DFT results

Calculations on ZnHgCdS₃ (space group Pmm2) with Stillinger-Weber (force field) (remark: without LO-TO splitting) yield a highest-frequency Γ mode without LO–TO splitting of 440 cm^-1.